With PBEsol (partly with r2SCAN force constants) + T-matrix and Boltzmann transport, we obtain for Re on C's site in C in Fd-3m (charge -1, no free-carrier scattering, 1e20 defects/cm³, 300 K, relaxation-time approximation) (remark: the same calculation in r2SCAN missed its lab check on dopants that give free carriers; from a small supercell, whose images affect the defect strongly) a frequency up to which the spectral thermal conductivity integrates to 50% of κ_lat of 13 THz and a phonon mean-free-path threshold below which 50% of heat conduction occurs of 140 nm. With r2SCAN + T-matrix and Boltzmann transport, we obtain for substitutional Hf on the Al site in wurtzite AlN in P6_3mc (charge state +1, free-carrier scattering neglected, defect concentration 1 × 10²⁰ cm⁻³, T = 300 K, RTA) (remark: this method missed its lab check on dopants that give free carriers; the defect's scattering is probably a little low) a frequency up to which the spectral thermal conductivity integrates to 50% of κ_lat of 7.2 THz and a phonon mean-free-path threshold below which 50% of heat conduction occurs of 46 nm. With PBEsol (partly with r2SCAN force constants) + T-matrix and Boltzmann transport, we obtain for substitutional F on the N site in hexagonal GaN (charge state +2, free-carrier scattering neglected, defect concentration 1 × 10²⁰ cm⁻³, T = 300 K, RTA) (remark: the same calculation in r2SCAN missed its lab check on dopants that give free carriers; the defect's scattering is probably a little low) a frequency up to which the spectral thermal conductivity integrates to 50% of κ_lat of 2.0 THz and a phonon mean-free-path threshold below which 50% of heat conduction occurs of 1000 nm. Calculations on substitutional Re on the Al site in alpha-Al2O3 (within the relaxation time approximation at 300 K, 1 × 10^20 defects per cm^3, each with charge +1 and 3 unpaired electrons, no scattering by free carriers) with PBEsol (partly with r2SCAN force constants) + T-matrix and Boltzmann transport (remark: the same calculation in r2SCAN missed its lab check on dopants that give free carriers; the defect's scattering is probably a little low; leaves out scattering by the defect's spin or reorientation; may not be converged in the phonon mesh) yield a frequency up to which the spectral thermal conductivity integrates to 50% of κ_lat of 5.2 THz and a phonon mean-free-path threshold below which 50% of heat conduction occurs of 26 nm. Calculations on As on P's site in zinc-blende BP in F-43m (neutral, 1e20 defects/cm³, 300 K, relaxation-time approximation) with HSE06 (partly with r2SCAN force constants) + T-matrix and Boltzmann transport (remark: the same calculation in r2SCAN missed its lab check) yield a frequency up to which the spectral thermal conductivity integrates to 50% of κ_lat of 3.6 THz and a phonon mean-free-path threshold below which 50% of heat conduction occurs of 700 nm. Calculations on substitutional Mo on the Ga site in α-Ga2O3 in R-3c (charge state +3, free-carrier scattering neglected, defect concentration 1 × 10²⁰ cm⁻³, T = 300 K, RTA) with r2SCAN + T-matrix and Boltzmann transport (remark: this method missed its lab check on dopants that give free carriers; the defect's scattering is probably a little low; the change in the bonds probably reaches beyond the atoms calculated) yield a frequency up to which the spectral thermal conductivity integrates to 50% of κ_lat of 2.3 THz and a phonon mean-free-path threshold below which 50% of heat conduction occurs of 67 nm. With r2SCAN + T-matrix and Boltzmann transport, we obtain for substitutional Bi on the Si site in 4H-SiC in P6_3mc (4H, hex. Si site, net charge +1, 1E+20 defects/cc, 300 K, relaxation-time approx., excl. free-carrier scattering) (remark: this method missed its lab check on dopants that give free carriers; the defect's scattering is probably a little low) a frequency up to which the spectral thermal conductivity integrates to 50% of κ_lat of 6.5 THz and a phonon mean-free-path threshold below which 50% of heat conduction occurs of 79 nm. Calculations on substitutional La on the Mg site in periclase (MgO) (charge state +1, free-carrier scattering neglected, defect concentration 1 × 10²⁰ cm⁻³, T = 300 K, RTA) with r2SCAN + T-matrix and Boltzmann transport (remark: this method missed its lab check on dopants that give free carriers; the defect's scattering is probably a little low) yield a frequency up to which the spectral thermal conductivity integrates to 50% of κ_lat of 6.3 THz and a phonon mean-free-path threshold below which 50% of heat conduction occurs of 20 nm. Calculations on substitutional H on the N site in beta-Si3N4 (RTA solution at T = 300 K, free-carrier scattering omitted, 1x10^20 defects per cm^3 at threefold-axis N sites (2c), net charge +2 each) with r2SCAN + T-matrix and Boltzmann transport (remark: this method missed its lab check on dopants that give free carriers; the defect's scattering is probably a little low; this method makes the pure crystal's conductivity far too high; rough, as a distortion around the defect is nearly unstable) yield a frequency up to which the spectral thermal conductivity integrates to 50% of κ_lat of 3.2 THz and a phonon mean-free-path threshold below which 50% of heat conduction occurs of 410 nm. Calculations on As on P's site in zinc-blende GaP in F-43m (neutral, 1e20 defects/cm³, 300 K, relaxation-time approximation) with HSE06 (partly with r2SCAN force constants) + T-matrix and Boltzmann transport (remark: the same calculation in r2SCAN missed its lab check) yield a frequency up to which the spectral thermal conductivity integrates to 50% of κ_lat of 1.9 THz and a phonon mean-free-path threshold below which 50% of heat conduction occurs of 690 nm. With PBEsol (partly with r2SCAN force constants) + T-matrix and Boltzmann transport, we obtain for substitutional Zn on the In site in cubic InAs in F-43m (charge state -1, free-carrier scattering neglected, defect concentration 1 × 10²⁰ cm⁻³, T = 300 K, RTA) (remark: the same calculation in r2SCAN missed its lab check on dopants that give free carriers; the defect's scattering is probably a little low; the change in the bonds probably reaches beyond the atoms calculated; the host's gap nearly or wholly closes in this functional) a frequency up to which the spectral thermal conductivity integrates to 50% of κ_lat of 0.96 THz and a phonon mean-free-path threshold below which 50% of heat conduction occurs of 320 nm. With PBEsol (partly with r2SCAN force constants) + T-matrix and Boltzmann transport, we obtain for a P interstitial in zinc-blende GeSi in F-43m (ordered cell, defect charge +1, defect density 1e20 cm⁻³, relaxation time approximation at 300 K, scattering by free carriers not included) (remark: the same calculation in r2SCAN missed its lab check on dopants that give free carriers; from a small supercell, whose images affect the defect strongly; the real, disordered material conducts heat much less well; the force constants are rough) a frequency up to which the spectral thermal conductivity integrates to 50% of κ_lat of 1.2 THz and a phonon mean-free-path threshold below which 50% of heat conduction occurs of 1600 nm. Calculations on substitutional Li on the In site in ZnInGaO4 in R3m (ordered cell, defect charge -2, defect density 1e20 cm⁻³, relaxation time approximation at 300 K, scattering by free carriers not included) with r2SCAN + T-matrix and Boltzmann transport (remark: this method missed its lab check on dopants that give free carriers; the defect's scattering is probably a little low; the real, disordered material conducts heat much less well; rough, as an atom is too loosely held to be harmonic) yield a frequency up to which the spectral thermal conductivity integrates to 50% of κ_lat of 1.4 THz and a phonon mean-free-path threshold below which 50% of heat conduction occurs of 230 nm. Calculations on substitutional In on the Al site in B3 AlAs (BTE-RTA at 300 K, neutral defect density of 1e20 cm^-3) with HSE06 (partly with r2SCAN force constants) + T-matrix and Boltzmann transport (remark: the same calculation in r2SCAN missed its lab check) yield a frequency up to which the spectral thermal conductivity integrates to 50% of κ_lat of 2.6 THz and a phonon mean-free-path threshold below which 50% of heat conduction occurs of 150 nm. With r2SCAN + T-matrix and Boltzmann transport, we obtain for substitutional Au on the Sn site in rutile SnO2 (charge state +1, free-carrier scattering neglected, defect concentration 1 × 10²⁰ cm⁻³, T = 300 K, RTA) (remark: this method missed its lab check on dopants that give free carriers; the defect's scattering is probably a little low) a frequency up to which the spectral thermal conductivity integrates to 50% of κ_lat of 2.8 THz and a phonon mean-free-path threshold below which 50% of heat conduction occurs of 80 nm.